ZrCo6Ge4Si2 (space group P-6m2, no. 187) was studied in r2SCAN, where its V/N equals 12.5 Å³ per atom. SrPtAs (space group P63/mmc, no. 194) (-3.6% [1-100] uniaxial strain, lateral dimensions fixed) was studied in PET-OMat-S (machine-learned potential), where its E_strain equals 14.05 meV atom⁻¹ and its uniaxial stress σ (positive in tension) equals -5.278 GPa. ordered Sn0.125Si0.875 (space group Cm, no. 8) was studied in PBEsol, where its mean Sn-site bond distance (CN = 4) equals 2.540 Å. TiTa5Al2C4 (space group P3m1, no. 156) was studied in PBEsol (remark: doubtful: it includes the strain energy of another functional's geometry), where its heat of formation equals -0.71 eV/atom. Within rev-vdW-DF2, B2NAs (space group P-3m1, no. 164) is found to have a density of electronic states g(E) within roughly 0.2 eV on either side of the Fermi level of 0.261 states/eV per atom and an average Fermi velocity of 8.750 10⁵ m/s. rutile-type RuO2 (-2.4% isotropic strain within the (001) plane) was studied in GFN1-xTB (tight binding), where its E_strain equals 11.29 meV atom⁻¹ and its direction-averaged in-plane stress σip (positive for tension) equals -7.993 GPa. Ba2TiNbO6 (space group P4/mmm) was studied in PBE (remark: doubtful: it includes the strain energy of another functional's geometry), where its heat of formation equals -2.97 eV/atom. SnSiO4 (space group Cmmm) (+6.75% shear strain between [100] and [010]) was studied in PBEsol, where its lowest zone-center optical phonon frequency (negative if imaginary) equals 157.3 cm^-1.